Relaxed structures from a DFT study of these cases:
- a Si dangling bond (backed by three C) with added Br near the interface of SiO2 on the polar faces of 4H-SiC
- a Si dangling bond (backed by three C) near the interface of SiO2 on the polar faces of 4H-SiC

They can include metastable forms and reference structures, such as a clean host or a free molecule. Learned potentials proposed many of the starting structures, and made any amorphous part.

A periodic cell (BrC91H7O63Si120, charge +1, net moment 1 μB), relaxed in r2SCAN:
282
Lattice="11.0972 0 0 -0.4268 11.089 0 -0.8096 0.6209 25.9901" pbc="T T T"
C 4.053 4.632 0.5
C 4.923 1.631 0.633
C 3.163 7.62 0.619
C 10.843 0.106 0.748
C 7.954 1.038 0.719
C 1.877 2.378 0.744
C 0.959 5.293 0.708
C 6.152 6.859 0.69
C 8.271 9.022 0.692
C 2.31 10.556 0.742
C 10.004 3.045 0.771
C 7.021 3.883 0.765
C 9.177 6.058 0.793
C 0.176 8.284 0.789
C 5.294 9.811 0.768
Si 3.616 2.895 1.22
Si 2.745 5.852 1.159
Si 6.582 2.17 1.335
Si 5.727 5.127 1.284
Si 7.843 7.322 1.341
Si 4.867 8.082 1.321
Si 1.888 8.816 1.329
Si 7.022 10.318 1.252
Si 4.023 11.04 1.345
Si 1.45 0.656 1.363
Si 0.592 3.572 1.37
Si 8.726 4.309 1.375
Si -0.235 6.587 1.424
Si 9.974 9.497 1.365
Si 9.624 1.359 1.481
C 2.736 5.836 3.115
C 1.456 0.662 3.247
C 6.582 2.142 3.222
C 3.606 2.89 3.151
C 0.606 3.601 3.25
C 8.723 4.349 3.249
C 5.715 5.104 3.185
C 7.865 7.311 3.223
C 4.865 8.065 3.205
C 1.892 8.799 3.22
C 9.989 9.514 3.248
C 7.022 10.305 3.177
C 4.022 11.029 3.227
C 9.59 1.38 3.317
C -0.234 6.564 3.275
Si 6.155 0.421 3.849
Si 3.17 1.172 3.846
Si 5.294 3.379 3.831
Si 2.326 4.119 3.811
Si 7.423 5.587 3.844
Si 4.433 6.335 3.813
Si 1.484 7.068 3.842
Si 6.576 8.566 3.825
Si 0.197 1.888 3.91
Si 8.284 2.625 3.877
Si 10.431 4.836 3.88
Si 9.568 7.8 3.879
Si 3.592 9.302 3.854
Si 0.606 10.021 3.87
Si 8.711 10.745 3.886
C 6.152 0.407 5.743
C 5.295 3.37 5.732
C 2.327 4.116 5.726
C 7.425 5.586 5.735
C 4.435 6.334 5.718
C 1.476 7.065 5.738
C 6.572 8.556 5.724
C 3.589 9.295 5.749
C 3.167 1.163 5.751
C 0.186 1.888 5.786
C 8.28 2.621 5.758
C 10.427 4.84 5.76
C 9.568 7.799 5.761
C 0.605 10.022 5.766
C 8.707 10.746 5.768
Si 1.467 0.658 6.4
Si 9.563 1.386 6.379
Si 6.569 2.126 6.369
Si 3.596 2.882 6.381
Si 0.624 3.619 6.376
Si 8.711 4.349 6.363
Si 5.712 5.099 6.352
Si 2.745 5.834 6.376
Si -0.233 6.568 6.366
Si 7.847 7.318 6.353
Si 4.865 8.057 6.363
Si 1.891 8.789 6.384
Si 9.994 9.523 6.392
Si 6.998 10.268 6.387
Si 4.019 11.015 6.385
C 8.709 4.347 8.239
C 5.702 5.101 8.235
C -0.235 6.574 8.243
C 7.837 7.326 8.226
C 1.46 0.661 8.292
C 9.558 1.385 8.252
C 6.559 2.116 8.251
C 3.592 2.877 8.283
C 0.625 3.62 8.256
C 2.736 5.834 8.275
C 4.86 8.056 8.258
C 1.885 8.789 8.276
C 9.989 9.529 8.275
C 6.991 10.271 8.278
C 4.011 11.01 8.284
Si 6.971 3.846 8.831
Si 9.136 6.104 8.817
Si 7.856 0.907 8.911
Si 4.862 1.639 8.939
Si 1.889 2.391 8.93
Si 10.021 3.099 8.853
Si 4.009 4.599 8.919
Si 1.032 5.337 8.913
Si 6.138 6.821 8.879
Si 3.164 7.556 8.919
Si 0.177 8.295 8.9
Si 8.275 9.037 8.899
Si 5.286 9.773 8.921
Si 2.311 10.509 8.925
Si -0.683 11.258 8.909
C 10.032 3.09 10.716
C 6.957 3.835 10.679
C 9.122 6.112 10.661
C 7.859 0.912 10.817
C 1.883 2.401 10.837
C 4.004 4.601 10.829
C 1.022 5.337 10.824
C 6.128 6.818 10.768
C 3.159 7.557 10.829
C 0.163 8.291 10.788
C 8.268 9.037 10.79
C 5.282 9.769 10.824
C 2.301 10.507 10.822
C -0.691 11.27 10.798
C 4.856 1.634 10.866
Si 8.701 4.349 11.102
Si 1.445 0.668 11.425
Si 6.584 2.149 11.448
Si 5.741 5.082 11.385
Si -0.303 6.557 11.382
Si 7.835 7.293 11.378
Si 1.86 8.781 11.444
Si 9.982 9.542 11.401
Si 6.992 10.273 11.441
Si 9.564 1.423 11.461
Si 3.579 2.888 11.508
Si 0.582 3.619 11.481
Si 2.728 5.838 11.476
Si 4.869 8.046 11.47
Si 3.999 10.982 11.496
C 8.718 4.329 12.825
C 1.454 0.667 13.28
C 5.788 5.059 13.253
C -0.35 6.538 13.267
C 7.833 7.263 13.262
C 1.831 8.763 13.343
C 9.98 9.563 13.269
C 6.99 10.274 13.321
C 9.567 1.454 13.436
C 6.607 2.154 13.366
C 0.553 3.628 13.449
C 2.742 5.851 13.406
C 4.881 8.03 13.406
C 3.999 10.953 13.422
C 3.575 2.898 13.459
Si 7.601 5.431 13.795
Si 9.509 7.827 13.823
Si 8.33 2.876 13.889
Si 10.161 4.797 13.869
Si 1.339 7.038 13.906
Si 0.577 10.041 13.913
Si 8.691 10.786 13.934
Si 6.149 0.419 13.989
Si 3.147 1.129 13.975
Si 0.208 1.87 14.024
Si 5.345 3.386 13.951
Si 4.541 6.272 13.95
Si 6.606 8.531 13.969
Si 2.258 4.165 14.087
Si 3.528 9.18 14.064
C 8.682 4.414 15.149
O 9.298 7.977 15.423
O 6.073 0.453 15.609
O 2.959 1.009 15.604
O 5.599 3.565 15.567
O 4.843 6.08 15.559
O 6.852 8.639 15.61
O 0.638 10.22 15.552
O 8.662 10.569 15.568
O 0.435 1.659 15.68
O 2.172 4.401 15.711
O 3.311 8.85 15.663
Br 0.615 6.97 16.044
Si 8.356 9.071 16.141
Si 1.537 0.537 16.248
H 8.66 4.459 16.234
Si 5.266 4.827 16.526
H 10.438 1.753 17.128
Si 6.301 0.807 17.163
Si 2.573 5.066 17.161
Si 3.222 8.226 17.183
O 7.502 1.881 17.281
O 2.95 6.636 17.349
O 4.008 4.355 17.424
O 6.352 5.253 17.638
O 4.705 8.406 17.742
O 8.766 8.989 17.679
O 4.958 1.462 17.805
O 1.283 11.466 17.837
O 6.285 10.512 17.919
O 10.045 1.522 17.982
O 2.16 9.041 18.106
Si 8.648 2.194 18.385
O 1.605 4.565 18.355
O 8.809 3.811 18.508
O 9.034 6.512 18.671
Si 5.73 9.182 18.674
Si 8.464 8.011 18.93
Si 1.558 10.292 18.953
O 6.859 8.1 19.08
Si 4.626 2.241 19.197
Si 5.952 5.054 19.243
O 3.056 2.595 19.355
O 5.571 3.503 19.471
Si 8.774 5.115 19.47
Si 1.942 3.7 19.698
H 4.892 5.961 19.672
O 0.145 10.02 19.676
O 8.162 1.506 19.772
O 4.997 9.634 20.021
O 7.299 5.282 20.114
O 0.572 3.007 20.218
O 2.594 10.656 20.163
O 9.135 8.6 20.259
O 5.027 1.203 20.361
O 9.859 4.9 20.641
Si 4.127 10.794 20.7
Si -0.955 9.724 20.818
O 2.468 4.67 20.917
Si 8.687 1.194 21.264
Si -0.485 3.621 21.297
O 9.28 11.017 21.276
O 9.542 2.502 21.724
O 1.054 6.724 21.756
O -0.219 9.065 22.106
O 7.384 0.94 22.22
Si 1.659 5.276 22.188
O 4.539 10.675 22.264
O 0.423 4.241 22.515
Si 0.189 7.657 22.756
Si 5.65 11.546 23.076
O 9.956 6.811 23.192
O 2.525 5.556 23.529
O 5.246 1.599 23.835
O 8.822 4.463 24.09
O 1.122 7.915 24.064
O 4.078 3.705 24.212
O 2.628 1.573 24.349
O 9.756 2.029 24.307
O 5.088 5.983 24.315
O 3.929 8.172 24.264
O 6.672 8.251 24.271
O 2.386 10.108 24.326
O 8.718 10.361 24.326
O 6.176 10.676 24.325
O -0.001 11.243 24.319
Si 9.581 5.881 24.448
Si 3.675 5.185 24.602
Si 4.074 2.208 24.732
Si 5.318 7.511 24.808
Si 2.434 8.553 24.756
Si 7.318 9.67 24.826
Si 1.499 11.314 24.884
Si 9.63 11.621 24.869
Si 8.792 3.121 25.029
O 7.439 2.14 25.319
O -0.109 5.672 25.279
O 8.544 6.767 25.346
H 0.985 3.011 25.638
H 6.243 4.492 25.661
H -0.654 8.858 25.684
H 4.451 10.439 25.665

A periodic cell (BrC91H7O63Si120, charge +2), relaxed in r2SCAN:
282
Lattice="11.0972 0 0 -0.4268 11.089 0 -0.8096 0.6209 25.9901" pbc="T T T"
C 4.052 4.632 0.497
C 4.923 1.631 0.63
C 3.164 7.621 0.614
C 10.844 0.106 0.744
C 7.955 1.04 0.71
C 1.877 2.379 0.74
C 0.956 5.291 0.697
C 6.154 6.859 0.687
C 8.273 9.023 0.689
C 2.31 10.558 0.737
C 10.003 3.044 0.766
C 7.02 3.883 0.761
C 9.18 6.055 0.782
C 0.178 8.285 0.785
C 5.294 9.812 0.764
Si 3.615 2.897 1.216
Si 2.746 5.857 1.155
Si 7.02 10.32 1.248
Si 6.577 2.171 1.331
Si 5.725 5.129 1.281
Si 7.84 7.328 1.339
Si 4.867 8.084 1.317
Si 1.891 8.82 1.325
Si 4.021 11.042 1.342
Si 1.449 0.657 1.359
Si 0.589 3.571 1.368
Si 8.724 4.308 1.371
Si -0.234 6.594 1.424
Si 9.973 9.501 1.362
Si 9.624 1.36 1.478
C 3.607 2.89 3.149
C 2.735 5.836 3.112
C 1.457 0.663 3.244
C 6.583 2.141 3.219
C 0.606 3.602 3.247
C 8.723 4.349 3.245
C 5.716 5.104 3.182
C 7.867 7.31 3.219
C 4.866 8.065 3.202
C 1.893 8.8 3.217
C 9.99 9.515 3.245
C 7.023 10.305 3.173
C 4.022 11.029 3.225
C 9.591 1.381 3.315
C -0.234 6.564 3.271
Si 6.154 0.422 3.848
Si 3.17 1.173 3.844
Si 5.293 3.381 3.829
Si 2.326 4.12 3.809
Si 7.422 5.587 3.842
Si 4.433 6.336 3.811
Si 1.485 7.071 3.841
Si 6.575 8.568 3.823
Si 0.197 1.889 3.908
Si 8.283 2.626 3.876
Si 10.43 4.837 3.878
Si 9.567 7.803 3.879
Si 3.592 9.303 3.853
Si 0.606 10.024 3.869
Si 8.711 10.747 3.885
C 6.153 0.407 5.742
C 3.168 1.163 5.749
C 5.296 3.37 5.73
C 2.327 4.117 5.724
C 7.425 5.587 5.734
C 4.436 6.334 5.715
C 1.477 7.066 5.737
C 6.572 8.557 5.722
C 3.59 9.296 5.747
C 0.187 1.888 5.785
C 8.281 2.622 5.756
C 10.427 4.841 5.757
C 9.569 7.799 5.759
C 0.607 10.022 5.765
C 8.708 10.746 5.767
Si 1.468 0.658 6.4
Si 9.565 1.387 6.379
Si 6.57 2.126 6.369
Si 3.597 2.881 6.381
Si 0.625 3.618 6.375
Si 8.713 4.349 6.362
Si 5.713 5.099 6.351
Si 2.746 5.833 6.375
Si -0.231 6.568 6.365
Si 7.849 7.317 6.353
Si 4.867 8.057 6.362
Si 1.892 8.789 6.384
Si 9.997 9.524 6.392
Si 6.999 10.268 6.387
Si 4.02 11.015 6.385
C 8.71 4.348 8.238
C 5.702 5.102 8.234
C -0.234 6.575 8.242
C 7.837 7.327 8.226
C 1.461 0.663 8.291
C 9.558 1.386 8.252
C 6.559 2.116 8.251
C 3.592 2.878 8.282
C 0.625 3.622 8.256
C 2.736 5.835 8.274
C 4.86 8.057 8.257
C 1.885 8.79 8.276
C 9.99 9.531 8.275
C 6.991 10.272 8.278
C 4.011 11.011 8.283
Si 6.972 3.846 8.832
Si 9.139 6.104 8.818
Si 7.857 0.907 8.913
Si 4.863 1.639 8.941
Si 1.891 2.391 8.931
Si 10.022 3.099 8.854
Si 4.01 4.599 8.92
Si 1.034 5.337 8.914
Si 6.139 6.821 8.88
Si 3.165 7.556 8.92
Si 0.178 8.294 8.901
Si 8.276 9.038 8.9
Si 5.288 9.772 8.922
Si 2.312 10.51 8.926
Si -0.681 11.259 8.911
C 10.033 3.09 10.718
C 6.956 3.836 10.679
C 9.121 6.114 10.662
C 7.859 0.914 10.818
C 1.883 2.403 10.837
C 4.004 4.603 10.829
C 1.022 5.339 10.824
C 6.127 6.819 10.768
C 3.159 7.559 10.829
C 0.163 8.293 10.789
C 8.267 9.039 10.791
C 5.282 9.771 10.824
C 2.3 10.509 10.821
C -0.692 11.272 10.799
C 4.856 1.636 10.866
Si 8.697 4.353 11.104
Si 1.444 0.671 11.429
Si 5.738 5.086 11.388
Si -0.303 6.559 11.385
Si 7.834 7.296 11.381
Si 1.859 8.785 11.446
Si 9.98 9.545 11.405
Si 6.99 10.276 11.445
Si 9.562 1.425 11.468
Si 6.582 2.151 11.453
Si 3.578 2.891 11.513
Si 0.58 3.622 11.486
Si 2.727 5.841 11.479
Si 4.868 8.049 11.474
Si 3.998 10.986 11.5
C 8.719 4.326 12.826
C 1.454 0.669 13.28
C 5.79 5.059 13.254
C -0.352 6.539 13.27
C 7.833 7.263 13.262
C 1.833 8.766 13.341
C 9.981 9.563 13.272
C 6.991 10.274 13.323
C 9.567 1.453 13.439
C 6.607 2.154 13.368
C 0.553 3.63 13.448
C 2.743 5.853 13.408
C 4.882 8.031 13.407
C 3.999 10.954 13.422
C 3.575 2.9 13.462
Si 7.601 5.433 13.8
Si 9.508 7.83 13.828
Si 8.327 2.877 13.897
Si 10.159 4.798 13.874
Si 1.34 7.046 13.91
Si 0.578 10.045 13.917
Si 8.69 10.787 13.942
Si 6.148 0.42 13.995
Si 3.147 1.132 13.981
Si 0.208 1.872 14.031
Si 5.345 3.389 13.958
Si 4.541 6.275 13.957
Si 6.605 8.533 13.974
Si 2.254 4.169 14.094
Si 3.529 9.183 14.07
C 8.679 4.417 15.152
O 9.292 7.97 15.427
O 6.069 0.451 15.611
O 2.959 1.011 15.606
O 5.603 3.569 15.57
O 4.845 6.081 15.562
O 6.851 8.637 15.611
O 0.639 10.224 15.554
O 8.663 10.564 15.572
O 0.439 1.664 15.682
O 2.155 4.409 15.714
O 3.313 8.848 15.665
Br 0.611 7.004 16.042
H 8.656 4.462 16.238
Si 8.354 9.069 16.152
Si 1.538 0.54 16.256
Si 5.269 4.829 16.534
H 10.447 1.768 17.145
Si 6.301 0.799 17.17
Si 2.57 5.056 17.169
Si 3.222 8.223 17.187
O 7.506 1.87 17.279
O 2.925 6.634 17.334
O 4.007 4.353 17.421
O 6.351 5.255 17.645
O 4.707 8.381 17.743
O 8.767 8.984 17.685
O 4.959 1.456 17.808
O 1.285 11.467 17.841
O 6.28 10.497 17.914
O 10.047 1.518 17.988
O 2.163 9.043 18.107
Si 8.647 2.19 18.387
O 1.604 4.555 18.361
O 8.806 3.808 18.502
O 9.035 6.508 18.671
Si 5.726 9.169 18.676
Si 8.464 8.004 18.937
Si 1.557 10.291 18.958
O 6.859 8.093 19.084
Si 4.629 2.235 19.203
Si 5.955 5.05 19.253
O 3.06 2.589 19.357
O 5.574 3.497 19.47
Si 8.777 5.109 19.468
Si 1.944 3.69 19.705
H 4.893 5.954 19.683
O 0.141 10.015 19.67
O 8.157 1.504 19.773
O 4.986 9.624 20.017
O 7.304 5.277 20.119
O 0.576 2.994 20.227
O 2.589 10.654 20.169
O 9.134 8.594 20.265
O 5.03 1.194 20.366
O 9.866 4.894 20.635
Si 4.124 10.787 20.701
Si -0.957 9.724 20.816
O 2.468 4.664 20.921
Si 8.686 1.192 21.263
Si -0.484 3.615 21.298
O 9.279 11.016 21.275
O 9.538 2.5 21.727
O 1.057 6.723 21.755
O -0.215 9.069 22.105
O 7.385 0.936 22.223
Si 1.656 5.274 22.186
O 4.539 10.665 22.264
O 0.419 4.242 22.518
Si 0.192 7.661 22.748
Si 5.649 11.539 23.071
O 9.956 6.815 23.185
O 2.52 5.555 23.531
O 5.246 1.592 23.835
O 8.818 4.465 24.089
O 1.121 7.917 24.062
O 4.085 3.706 24.211
O 2.625 1.579 24.348
O 9.754 2.027 24.305
O 5.089 5.982 24.314
O 3.933 8.173 24.261
O 6.68 8.244 24.272
O 2.391 10.111 24.324
O 8.72 10.357 24.324
O 6.174 10.672 24.325
O 0 11.241 24.316
Si 9.58 5.882 24.433
Si 3.676 5.184 24.594
Si 4.074 2.207 24.724
Si 2.436 8.555 24.746
Si 5.32 7.511 24.8
Si 7.32 9.669 24.818
Si 1.5 11.316 24.876
Si 9.631 11.619 24.861
Si 8.79 3.12 25.022
O 7.436 2.139 25.318
O -0.113 5.683 25.278
O 8.552 6.769 25.346
H 0.985 3.013 25.634
H 6.241 4.49 25.656
H -0.651 8.858 25.68
H 4.453 10.44 25.661

A periodic cell (BrC91H7O63Si120), relaxed in r2SCAN:
282
Lattice="11.0972 0 0 -0.4268 11.089 0 -0.8096 0.6209 25.9901" pbc="T T T"
C 4.054 4.632 0.504
C 4.924 1.631 0.637
C 3.163 7.619 0.624
C 7.953 1.037 0.727
C 1.878 2.377 0.748
C 0.963 5.296 0.719
C 6.151 6.859 0.695
C 8.27 9.022 0.696
C 2.31 10.555 0.747
C 10.843 0.106 0.753
C 10.006 3.046 0.775
C 7.024 3.884 0.77
C 9.174 6.061 0.804
C 0.174 8.283 0.794
C 5.295 9.81 0.772
Si 3.617 2.893 1.224
Si 2.744 5.848 1.164
Si 6.587 2.17 1.339
Si 5.73 5.125 1.288
Si 7.845 7.316 1.344
Si 4.868 8.08 1.325
Si 1.886 8.813 1.333
Si 7.024 10.316 1.258
Si 4.025 11.038 1.35
Si 1.451 0.655 1.368
Si 0.597 3.573 1.373
Si 8.729 4.311 1.379
Si -0.235 6.579 1.425
Si 9.975 9.494 1.368
Si 9.625 1.359 1.484
C 2.737 5.836 3.119
C 1.456 0.661 3.25
C 6.581 2.143 3.226
C 3.606 2.891 3.154
C 5.715 5.104 3.188
C 7.863 7.312 3.227
C 4.865 8.065 3.209
C 1.891 8.798 3.223
C 7.021 10.305 3.181
C 4.021 11.029 3.231
C 9.59 1.38 3.32
C 0.606 3.601 3.253
C 8.723 4.349 3.253
C -0.235 6.564 3.28
C 9.988 9.514 3.25
Si 3.171 1.171 3.848
Si 5.296 3.379 3.833
Si 2.327 4.118 3.813
Si 7.425 5.586 3.846
Si 4.434 6.334 3.815
Si 1.483 7.065 3.843
Si 6.577 8.564 3.827
Si 6.157 0.421 3.851
Si 0.197 1.887 3.911
Si 8.285 2.624 3.88
Si 10.432 4.836 3.882
Si 9.568 7.797 3.879
Si 3.592 9.3 3.855
Si 0.606 10.019 3.872
Si 8.712 10.743 3.888
C 6.151 0.407 5.745
C 5.295 3.371 5.735
C 2.326 4.116 5.728
C 7.424 5.586 5.738
C 4.435 6.334 5.721
C 1.475 7.065 5.741
C 6.571 8.557 5.727
C 3.167 1.164 5.753
C 0.185 1.888 5.788
C 8.279 2.622 5.761
C 10.426 4.84 5.762
C 9.567 7.799 5.762
C 3.588 9.296 5.751
C 0.604 10.021 5.768
C 8.706 10.746 5.77
Si 1.465 0.659 6.4
Si 9.562 1.387 6.379
Si 6.567 2.128 6.369
Si 3.595 2.884 6.382
Si 0.622 3.619 6.376
Si 8.71 4.351 6.364
Si 5.71 5.101 6.353
Si 2.744 5.835 6.376
Si -0.235 6.57 6.366
Si 7.845 7.319 6.353
Si 4.864 8.059 6.363
Si 1.889 8.79 6.384
Si 9.992 9.524 6.391
Si 6.996 10.269 6.387
Si 4.017 11.017 6.385
C 8.709 4.347 8.241
C 5.702 5.101 8.237
C -0.236 6.574 8.244
C 7.837 7.325 8.228
C 1.46 0.661 8.293
C 9.558 1.384 8.252
C 6.559 2.116 8.252
C 3.592 2.876 8.284
C 0.624 3.619 8.256
C 2.736 5.834 8.277
C 4.86 8.056 8.259
C 1.885 8.788 8.277
C 9.989 9.529 8.276
C 6.991 10.271 8.279
C 4.011 11.01 8.285
Si 10.02 3.099 8.85
Si 6.97 3.848 8.83
Si 9.134 6.105 8.816
Si 7.854 0.909 8.908
Si 4.861 1.64 8.936
Si 1.888 2.392 8.927
Si 4.008 4.6 8.917
Si 1.03 5.337 8.91
Si 6.136 6.822 8.878
Si 3.162 7.556 8.917
Si 0.174 8.295 8.897
Si 8.273 9.038 8.896
Si 5.285 9.774 8.918
Si 2.309 10.51 8.923
Si -0.685 11.259 8.906
C 10.031 3.09 10.713
C 6.958 3.835 10.68
C 9.122 6.111 10.662
C 7.859 0.912 10.816
C 1.883 2.4 10.837
C 4.005 4.6 10.83
C 1.022 5.336 10.824
C 6.128 6.817 10.77
C 3.159 7.556 10.83
C 0.163 8.29 10.788
C 8.268 9.037 10.79
C 5.283 9.769 10.824
C 2.3 10.506 10.822
C -0.691 11.269 10.798
C 4.857 1.633 10.865
Si 8.705 4.346 11.099
Si 1.446 0.665 11.421
Si 6.586 2.147 11.442
Si 5.743 5.08 11.381
Si -0.301 6.556 11.377
Si 7.837 7.291 11.374
Si 1.861 8.779 11.439
Si 9.984 9.54 11.395
Si 6.993 10.272 11.435
Si 9.566 1.421 11.453
Si 3.58 2.885 11.502
Si 0.582 3.616 11.474
Si 2.73 5.835 11.47
Si 4.87 8.044 11.464
Si 4 10.981 11.491
C 8.714 4.332 12.823
C 1.453 0.666 13.279
C 5.786 5.06 13.253
C -0.35 6.538 13.265
C 7.833 7.264 13.262
C 1.83 8.761 13.343
C 9.98 9.563 13.266
C 6.99 10.274 13.32
C 9.566 1.454 13.433
C 6.606 2.154 13.365
C 0.552 3.628 13.448
C 2.741 5.85 13.405
C 4.88 8.03 13.406
C 3.998 10.953 13.421
C 3.574 2.897 13.457
Si 7.601 5.431 13.79
Si 9.51 7.826 13.816
Si 8.331 2.875 13.882
Si 5.344 3.385 13.944
Si 10.162 4.795 13.863
Si 4.54 6.271 13.944
Si 1.34 7.034 13.899
Si 0.577 10.039 13.907
Si 8.692 10.787 13.926
Si 6.15 0.418 13.982
Si 3.147 1.127 13.969
Si 0.207 1.869 14.017
Si 6.607 8.53 13.963
Si 2.259 4.163 14.08
Si 3.529 9.18 14.058
C 8.683 4.411 15.146
O 9.305 7.979 15.419
O 6.075 0.453 15.606
O 2.958 1.009 15.601
O 5.592 3.561 15.565
O 4.84 6.08 15.557
O 6.854 8.639 15.608
O 0.638 10.216 15.55
O 8.663 10.571 15.564
O 0.432 1.656 15.679
O 2.182 4.396 15.709
O 3.311 8.854 15.662
Br 0.616 6.951 16.045
Si 8.359 9.072 16.132
Si 1.536 0.535 16.24
H 8.662 4.455 16.232
Si 5.264 4.827 16.519
H 10.428 1.737 17.111
Si 6.299 0.812 17.157
Si 2.574 5.072 17.153
Si 3.223 8.229 17.178
O 7.498 1.888 17.285
O 4.009 4.361 17.427
O 2.959 6.64 17.354
O 6.353 5.251 17.633
O 4.704 8.416 17.742
O 8.766 8.991 17.673
O 4.955 1.467 17.799
O 1.282 11.464 17.833
O 6.284 10.521 17.923
O 10.043 1.522 17.974
O 2.16 9.04 18.107
Si 8.649 2.194 18.383
O 1.607 4.571 18.351
O 8.811 3.811 18.512
O 9.032 6.513 18.672
Si 5.731 9.189 18.673
Si 8.465 8.015 18.924
Si 1.559 10.293 18.949
O 6.86 8.106 19.077
Si 4.623 2.245 19.191
Si 5.949 5.055 19.235
O 3.054 2.598 19.354
O 5.568 3.505 19.47
Si 8.773 5.116 19.47
Si 1.942 3.707 19.693
H 4.892 5.965 19.664
O 0.149 10.022 19.679
O 8.167 1.505 19.772
O 5.001 9.635 20.024
O 7.295 5.284 20.109
O 0.57 3.015 20.212
O 2.597 10.658 20.158
O 9.136 8.603 20.252
O 5.028 1.205 20.353
O 9.855 4.903 20.644
Si 4.129 10.798 20.7
Si -0.953 9.723 20.82
O 2.468 4.674 20.914
Si 8.689 1.194 21.266
Si -0.484 3.624 21.297
O 9.281 11.016 21.275
O 9.546 2.501 21.721
O 1.053 6.722 21.758
O -0.221 9.058 22.105
O 7.383 0.943 22.216
Si 1.663 5.277 22.191
O 4.54 10.683 22.262
O 0.429 4.238 22.511
Si 0.188 7.653 22.764
Si 5.651 11.55 23.081
O 9.957 6.806 23.197
O 2.53 5.556 23.528
O 5.246 1.606 23.833
O 8.828 4.461 24.091
O 1.125 7.913 24.066
O 4.072 3.705 24.213
O 9.758 2.029 24.308
O 5.086 5.984 24.316
O 3.927 8.171 24.266
O 6.665 8.257 24.271
O 2.381 10.105 24.327
O 8.716 10.364 24.327
O 6.177 10.68 24.324
O -0.002 11.245 24.322
O 2.632 1.568 24.351
Si 9.582 5.881 24.462
Si 3.675 5.184 24.612
Si 4.075 2.208 24.741
Si 5.317 7.512 24.817
Si 2.434 8.553 24.766
Si 7.318 9.671 24.834
Si 1.498 11.313 24.893
Si 9.63 11.623 24.878
Si 8.794 3.122 25.037
O 7.442 2.142 25.32
O -0.104 5.662 25.279
O 8.536 6.764 25.345
H 0.986 3.009 25.642
H 6.245 4.494 25.665
H -0.656 8.858 25.689
H 4.451 10.439 25.67
